Al<sub>2</sub>O<sub>3</sub> (space group #148)
functional: r2SCAN meta-GGA
a-axis lattice constant: 4.800 Å
lattice parameter c: 13.39 Å

Ba<sub>3</sub>P<sub>4</sub> (space group #9), La<sub>Ba</sub> (site 2 of 2), 1 in 12
functional: r2SCAN meta-GGA
a-axis lattice constant: 6.106 Å
unit-cell edge length b: 18.20 Å
lattice parameter c: 8.099 Å
mean dopant–neighbour distance over the 8 closest atoms: 3.169 Å
relative change in mean atomic volume: -2.002 %

N<sub>3</sub>Ti<sub>2</sub>Zr (space group #164)
functional: DFT (PBEsol)
a-axis lattice constant: 3.060 Å
lattice parameter c: 7.492 Å
theoretical density: 6.258 g/cm3
mean NN distance: 2.145 Å
minimum interatomic distance: 2.125 Å

Th2Ga (space group I4/mcm), Zn substituting for Ga, 1 in 8
functional: r2SCAN meta-GGA
a-axis lattice constant: 7.577 Å
lattice parameter c: 5.776 Å
mean dopant–neighbour distance over the 10 closest atoms: 3.138 Å
relative change in mean atomic volume: -0.408 %

Al4P3Sb (space group P1), Ge substituting for Al (site 1 of 4), 1 in 16
functional: r2SCAN meta-GGA
a-axis lattice constant: 4.009 Å
unit-cell edge length b: 6.908 Å
lattice parameter c: 6.887 Å
mean dopant–neighbour distance over the 4 closest atoms: 2.473 Å
relative change in mean atomic volume: 0.075 %

ordered GaTe0.5Se0.25S0.25 (space group P3m1), Sn incorporated on the Ga sublattice (site 4 of 4), dopant: Sn, 6.25%
functional: PBE+D3(BJ)
a-axis lattice constant: 3.912 Å
lattice parameter c: 16.18 Å
mean dopant–neighbour distance over the 4 closest atoms: 2.763 Å
relative change in mean atomic volume: 1.361 %

Cd<sub>2</sub>SeTe (space group #160), P<sub>Te</sub>, 14.3% P
functional: r2SCAN meta-GGA
a-axis lattice constant: 4.433 Å
lattice parameter c: 21.99 Å
mean dopant–neighbour distance over the 4 closest atoms: 2.503 Å
relative change in mean atomic volume: -2.516 %

AlGaSb<sub>2</sub> (space group #156)
functional: r2SCAN meta-GGA
a-axis lattice constant: 4.339 Å
lattice parameter c: 7.153 Å

Rh2Co4Ni (space group Imm2)
functional: DFT (PBE)
a-axis lattice constant: 2.594 Å
unit-cell edge length b: 3.590 Å
lattice parameter c: 18.01 Å
theoretical density: 9.908 g/cm3
mean NN distance: 2.467 Å
minimum interatomic distance: 2.414 Å

HfTe<sub>2</sub>, two-dimensional structure
functional: DFT (PBEsol)
a-axis lattice constant: 3.866 Å
out-of-plane distance between the outermost atoms: 3.571 Å

α-AlNaO<sub>2</sub>
functional: DFT (PBE)
a-axis lattice constant: 2.899 Å
lattice parameter c: 16.08 Å
experiment: a = 2.868, c = 15.88 Å (α-NaFeO2 type)

HfAlN (space group Pmn21), C substituting for N, 25% C
functional: DFT (PBEsol)
a-axis lattice constant: 3.100 Å
unit-cell edge length b: 5.026 Å
lattice parameter c: 5.020 Å
mean dopant–neighbour distance over the 3 closest atoms: 2.003 Å
relative change in mean atomic volume: 0.192 %